First-principles data

r2SCAN gives orthorhombic Pb3STe2 in Imm2, No. 44 (using the Hg3STe2 cell parameters) a mean distance to the closest neighbouring atom of 2.810 Å and a mean distance d_avg of the 4 nearest atoms from the Pb site of 2.915 Å. optB88-vdW predicts that tetragonal ZnAg3V2 in P4/mmm, No. 123 (using the V2Pt3Zn cell parameters) has an average DOS within approximately ±0.2 eV of the Fermi level of 0.960 states/eV per atom.